DFT results

Cd$_{3}$Zn$_{3}$Ru [No. 12] / r²SCAN / density of states within about 0.4 eV of the Fermi level: 0.371 states/eV per atom / energy of mixing from RuZn6 and RuCd6 in the Fm-3m structure: 75.67 meV/atom
Ga$_{9}$Cu$_{2}$Sc$_{3}$ [No. 12], substitutional Zr impurity at the Sc site (next to 2 Cu and 10 Ga), 1 in 6 / r²SCAN / density of states within about 0.4 eV of the Fermi level: 0.309 states/eV per atom
Pd$_{3}$Se$_{2}$ [No. 155], neutral Pd antisite on the Se site, 45-atom cell / r2SCAN+SOC / density of states within about 0.4 eV of the Fermi level: 0.494 states/eV per atom
Ti$_{3}$Zr$_{2}$C$_{5}$ [No. 166] / SOGGA / density of states within about 0.4 eV of the Fermi level: 0.172 states/eV per atom
In6GaN2As5 [R3m] / r2SCAN+D3(BJ) / density of states within about 0.4 eV of the Fermi level: 0.095 states/eV per atom
PdPtTi$_{2}$ [No. 65] / BEEF-vdW / density of states within about 0.4 eV of the Fermi level: 1.134 states/eV per atom
D019 Ga$_{3}$Pu, substitutional Zn impurity at the Ga site, 1 in 18 / LDA (remark: not the ground state) / density of states within about 0.4 eV of the Fermi level: 1.851 states/eV per atom / spin polarisation near the Fermi level: 74.98 % / net spin moment of the cell: 31.71 μB / largest spin moment on one atom: 4.776 μB
TaNb$_{2}$TiC$_{4}$ [No. 123], substitutional W impurity at the Ti site, 25% W / PBEsol / density of states within about 0.4 eV of the Fermi level: 0.345 states/eV per atom
Al$_{3}$PtY$_{3}$Ge$_{2}$ [No. 189] / optPBE-vdW / density of states within about 0.4 eV of the Fermi level: 0.411 states/eV per atom
IrAgCu2Al4 [P3m1], neutral Al-on-Ag antisite, 32-atom cell / HSE06 / density of states within about 0.4 eV of the Fermi level: 0.194 states/eV per atom
Nb$_{5}$Ta$_{4}$ [No. 164] / PBEsol / density of states within about 0.4 eV of the Fermi level: 1.354 states/eV per atom
LaY5Bi6 [C2/m], Ge substituting for Bi (site 2 of 2), 1 in 18 / HSE06 / density of states within about 0.4 eV of the Fermi level: 0.129 states/eV per atom